Simulation summary

With HSE06 on r²SCAN+rVV10 geometries, we obtain for the 180-degree domain wall lying in (100) in ferroelectric Pca21 HfO2 (at +1% biaxial strain transverse to the polar axis, keeping the tetragonal pattern with the polar layers in register) (remark: not checked against measurements) a domain wall energy of 190.7 mJ/m² and a coherent domain-wall motion barrier per step, with O kept in its cation tetrahedron of 127.5 mJ/m². Calculations on the 180-degree domain wall lying in (010) in ferroelectric Pca21 ZrO2 (0% a-axis and -1.5% b-axis strain transverse to the polar axis, tetragonal pattern maintained, polar layers half a cell out of registry) with r2SCAN (remark: not checked against measurements) yield a domain wall energy of 293.8 mJ/m², a coherent domain-wall motion barrier per step, with O kept in its cation tetrahedron of 58.2 mJ/m² and a ΔP across the wall (O staying in its cation tetrahedron) of 109.1 μC/cm2.